At the ωB97M-V//ωB97X-D3(BJ) level, the vapor-phase elimination of atomic H from SiHF2Br to give SiF2Br (remark: not checked against measurements) shows a 0 K bond dissociation energy of 4.08 eV.
According to RPBE//r²SCAN+rVV10, the reaction HBr(g) → HBr(surface, split or whole) on rearranged form of bare β-Ga2O3(010), after adsorbing 10.2 HBr per nm² (1.37 nm² cell) (remark: not checked against measurements; a rebuilt layer, which a real surface needn't reach) has a mean ΔE_rxn from zero up to this coverage of -0.96 eV and an average ΔE of reaction over the coverage range from 7.3 per nm² to the present coverage of -0.43 eV.
According to ωB97M-V//ωB97X-D3(BJ), the reaction CCl2BrI⁺(g) → CClBrI(g) + Cl⁺(g) (remark: not checked against measurements; the ion is at best metastable) has a 0 K dissociation energy of 6.31 eV.
According to PBEsol+SOC + Boltzmann transport, annealed fcc Ir(111) surface with 7.8 randomly deposited O atoms per nm² (average of 2 samples, 102 Å² surface supercell) (remark: the same calculation in r2SCAN missed its lab check) has a drift-momentum loss fraction 1 − p on electron scattering (specular = 0) of 0.925 and a surface-scattering contribution to the resistivity–thickness product per surface, thick-film limit of 5.77 μΩ cm nm.
At the PBEsol level, polar o-ZrO2 with 12.5% of the cations replaced by Tm and 3.12% of the O sites left vacant as compensation (zero external stress, random alloy modelled by one Zr28Tm4O62 SQS) shows an average low-frequency dielectric constant at constant strain of 30.8, a static dielectric constant along the long a axis at fixed strain of 23.7, a strain-clamped static dielectric constant εbb of 28.8 and a clamped static relative permittivity along the polar axis c of 40.0.
According to HSE06 (partly with r²SCAN force constants) + T-matrix and Boltzmann transport, phosphorus at the oxygen position in zinc(II) oxide (neutral spin-1/2 defects at 1×10²⁰ cm⁻³, direction-averaged) (remark: the same calculation in r2SCAN missed its lab check; leaves out scattering by the defect's spin or reorientation; the change in the bonds probably reaches beyond the atoms calculated) has a lattice thermal conductivity κL at room temperature in the mass-only approximation for defect scattering of 53.6 W/mK and a κL (300 K, defect IFC perturbation only) of 29.9 W/mK.
According to r²SCAN, calcium-doped tetragonal Hf0.5Zr0.5O2 (space group P42/nmc) with Ca on 6.25% of its cation sites and compensating vacancies on 3.12% of its O sites (epitaxially strained to the (001) plane of the polar phase at -2% biaxial strain, in its own lowest-energy orientation, single Hf15Zr15Ca2O62 SQS) (remark: not checked against measurements; the tetragonal cell is distorted, and is tetragonal only on average) has an average high-frequency dielectric constant ε∞ of 4.77.
According to r²SCAN+rVV10, perovskite SrTiO3 with 3 Ba for Sr in 4 formula units (lowest arrangement found, (001) film clamped to the lattice of SrMoO3, space group Pm) (remark: not checked against measurements; for one orientation of the dopants) has an O contribution to the valence band maximum of 0.99, a Ti character of the CBM of 0.92 and an O character of the CBM of 0.06.
At the r²SCAN+rVV10 level, a top In atom (originally bonded to 5 O) carrying 2 dmae (the surface has 2 H on its O atoms; dmae = 2-dimethylaminoethoxide) on bare bixbyite In2O3(111) (1.78 nm² cell) (remark: a state may be metastable) shows a net Bader charge on the In atom of 1.90 e, a combined Bader charge of the ligands of -1.22 e, a Δz(In), outward positive of 0.05 angstrom, a shortest bond length between the In atom and the surface of 2.07 angstrom and a number of bonds still linking the In atom to the surface of 3.
At the HISS level, Lu on Hf's site in monoclinic HfO2 in P21/c (net spin 1 μB at charge 0 and 0 μB at charge -1) (remark: the same atoms are lower as another defect; the host also self-traps holes; from an extrapolated curve; such barriers missed their lab check, and real ones can be far lower) shows a classical barrier to hole trapping by the defect in charge state -1, from configuration-coordinate curves of 0.02 eV and a Marcus-theory energy barrier to hole capture, initial charge -1 of 0.02 eV.
According to r²SCAN, an O atom (bonded to 1 In and 3 Zn; 2.55 Å from the defect) at an O vacancy holding one H (charge -1; as H on metal; the missing O was bonded to 1 In and 3 Zn; nearest metals Zn at 1.5 Å, Zn at 2.0 Å, Zn at 2.1 Å, In at 2.1 Å and In at 3.5 Å) in amorphous In-Zn oxide (In:Zn = 1:3) (remark: such values missed their lab check; a learned potential made the glass; it may ionize in a larger cell; metals trap two of the electrons, and in HSE06 such forms are almost never as stable as charge +1) has an oxygen-17 quadrupolar coupling C_Q of 3.07 MHz and an EFG asymmetry parameter η of 0.57.
At the r²SCAN+rVV10 level, the band of the antisymmetric As-H stretch of AsH2 bonded to Ge (one mode per cell) at the reacting site after the step AsH3(g) → AsH2* + H* (at the two atoms of one dimer (bare Ge and bare Ge)) on otherwise H-covered Si(001)-2×1 (2.4 nm² cell) (remark: not checked against measurements; this method's intensities are noisy on Si and Ge, and weak ones by twofold or more; the product may have lower forms) shows an infrared intensity I⊥ (per cell, field perpendicular to the surface plane) of 4.5 km/mol.
According to ωB97M-V//ωB97X-D3(BJ), the gas-phase dissociation RhMeCl⁻ → RhMe⁻ + Cl (remark: not checked against measurements) has a 0 K dissociation energy of 4.69 eV.
At the scalar-relativistic PBE0 level, an isolated pair of neutral Co and Se atoms (lowest electronic state found, head-on collision, by centre-of-mass energy) (remark: not checked against measurements) shows a minimum approach distance at an energy of 1 eV of 1.644 angstrom, a minimum approach distance at an energy of 3 eV of 1.576 angstrom, a minimum approach distance at an energy of 10 eV of 1.433 angstrom, a minimum approach distance at an energy of 30 eV of 1.240 angstrom, a minimum approach distance at an energy of 100 eV of 0.999 angstrom and a minimum approach distance at an energy of 300 eV of 0.788 angstrom.
According to transition-state theory on optB88-vdW//r²SCAN+rVV10, trichloro(propyl)silane adsorbed on amorphous Al2O3 with 7.2×10¹⁴ OH/cm² (in-plane cell area 1.11 nm²) (remark: not checked against measurements; includes a surface proton's move; one patch of a glass that a learned potential made; the slab has a lower form) has an Arrhenius activation energy of molecular desorption at 250 °C of 0.77 eV, a common logarithm of k_des in s⁻¹ for the molecularly adsorbed species leaving intact at 150 °C of 9.4, a common logarithm of k_des in s⁻¹ for the molecularly adsorbed species leaving intact at 250 °C of 11.2 and a common logarithm of k_des in s⁻¹ for the molecularly adsorbed species leaving intact at 350 °C of 12.4.
According to transition-state theory on ωB97M-V//r²SCAN+rVV10, the reaction HCOOH → O2CH* + H* (by O-H scission, opening one of the surface's Si-O bonds) on amorphous SiO2 with 4.1×10¹⁴ OH/cm² (in-plane cell area 1.45 nm², pressure of the gas 10 Pa) (remark: r2SCAN+rVV10 missed its lab check on sticking probabilities; a lower path may exist; one patch of a glass that a learned potential made; the product can fall back, so it assumes a further step that takes 1 s; the slab has a lower form; with estimated vibrations) has a log10 of the net rate per site in s⁻¹ at 150 °C, ignoring competing reactions of -6.1, a log10 of the net rate per site in s⁻¹ at 250 °C, ignoring competing reactions of -5.2, a log10 of the net rate per site in s⁻¹ at 350 °C, ignoring competing reactions of -6.0 and a log10 of the net rate per site in s⁻¹ at 450 °C, ignoring competing reactions of -7.2.
At the optB88-vdW//rev-vdW-DF2 level, the reaction C2H2* → 2 CH* on Mo/N-terminated β-Mo2N(001) (remark: not checked against measurements) shows a reaction energy relative to isolated adsorbed species, without coadsorbate interactions of -1.01 eV.
According to r²SCAN ΔSCF, the complex formed by a lanthanum monovacancy and interstitial hydrogen in rhombohedral perovskite lanthanum aluminum oxide (charge -2, atom: O with 2 Al at 1.87 Å and 3 La at 2.54 to 2.66 Å, 2.7 Å from the defect) (remark: such values missed their lab check) has an O 1s core-level binding energy shift from the defect-free crystal of -0.46 eV, an initial-state term of ΔEB(O 1s) (defective minus perfect crystal) of -0.55 eV and a final-state contribution to the O 1s core-level shift relative to the perfect crystal of 0.09 eV.
At the r²SCAN+rVV10 level, the reaction MoCl5 → MoCl4* + Cl* at a full inhibitor layer of butylphosphonic acid (bound by BuPO3H2 → PC4H10O3* + ½ H2; 5.9 per nm²), less one molecule per cell, on Mo(110) (clean surface) (in-plane cell area 1.54 nm²) (remark: an unconfirmed saddle; the inhibitors move aside, over an unknown barrier; the reference layer relaxed to a lower form) shows a transition-state Mo-Cl distance of the reacting pairs, shorter of the two of 4.19 angstrom and a TS Mo···Cl distance, longer reacting contact of 5.41 angstrom.
At the r²SCAN with half a core hole level, an O atom (neighbours In at 2.05 Å (which has 5 O), In at 2.08 Å (5 O), In at 2.20 Å (6 O); 2.98 Å from the defect) at an O vacancy (charge +2; the missing O was bonded to 1 In, 1 Ga and 2 Zn; nearest metals Zn at 2.0 Å, Zn at 2.3 Å, In at 2.6 Å, Ga at 2.6 Å and In at 3.3 Å) in In-Ga-Zn oxide (amorphous, 3:1:2 metal atomic ratio) (convolved with a 1 eV broadening function, energies calibrated on the observed peak of ZnO) (remark: such values missed their lab check; a learned potential made the glass) shows an E_onset (O K-edge, σ = 0.25 Mb) of 530.35 eV, a centroid energy of the O K-edge absorption spectrum between 528 and 548 eV of 538.33 eV, an energy position of peak 1 of 5 in the O K-edge X-ray absorption near-edge structure of 532.8 eV, an O K-edge NEXAFS peak energy (2nd peak out of 5) of 535.5 eV, an O K-edge absorption peak energy (3rd of 5 peaks) of 538.1 eV and a position of the 4th of 5 absorption peaks at the O K edge of 540.7 eV.
At the DD-PBE0 on r²SCAN geometries level, amorphous SiOₓ (x = 1.5) containing one interstitial Ga atom (+1 charge state, average over supercells) (remark: not checked against measurements; the glass is a bond-switching model) shows an overall barrier to travel 10 Å from the most stable position of 0.88 eV.
According to r²SCAN, diffusion of interstitial copper in TiTaN2 in I41/amd, No. 141 (alloy with an ordered atomic arrangement) has a QB(Cu, TS) from Bader charge analysis of 0.38 e, a magnetic moment of Cu at the transition state of 0.0 Bohr magnetons, a relaxation volume ΔV_rel at the transition state of 19.1 Å^3, a minimum Cu-N distance at the transition state of 1.80 angstrom, a minimum Cu-Ti distance at the transition state of 2.11 angstrom and a minimum Cu-Ta distance at the transition state of 2.24 angstrom.
According to LAK with a full core hole on r²SCAN geometries, an O atom (neighbours Ga at 1.83 Å (which has 4 O), Zn at 1.92 Å (4 O), Zn at 1.92 Å (4 O); 3.5 Å from the defect) at an O vacancy (charge 0; the missing O was bonded to 2 In and 1 Ga; nearest metals Ga at 1.6 Å, In at 1.7 Å, In at 2.2 Å, Zn at 2.7 Å and Ga at 2.7 Å) in In-Ga-Zn oxide (amorphous, 1:3:2 metal atomic ratio) (remark: such values missed their lab check; a learned potential made the glass) has a defect-induced shift of the same atom's O K-edge onset of 0.04 eV and a ΔE_centroid (O K-edge XAS, relative to the same atom without the defect) of 0.38 eV.
At the transition-state theory on ωB97M-V//r²SCAN+rVV10 with a CCSD(T) cluster correction level, the etch step (*N)Si(OH)3 + HCOOH(g) → *NH + Si(OCHO)(OH)3(g) (HCOOH breaking the last Si-N back bond; once the site has reacted with 2 H2O) on β-Si3N4 (0001) slab with 6.0 surface NH2 and 6.0 surface NH per square nanometer (1.50 nm² slab cell) (remark: r2SCAN+rVV10 missed its lab check on barriers) shows a log10 r (r in s⁻¹ per free site) from the gas phase at 1 Torr, 250 °C of -8.7, a log10 r (r in s⁻¹ per free site) from the gas phase at 1 Torr, 600 °C of -5.1, a common logarithm of the elementary-step rate constant in s⁻¹ at 25 °C, referenced to the adsorbed state of -16.2, a common logarithm of the elementary-step rate constant in s⁻¹ at 250 °C, referenced to the adsorbed state of -4.1 and a common logarithm of the elementary-step rate constant in s⁻¹ at 600 °C, referenced to the adsorbed state of 2.4.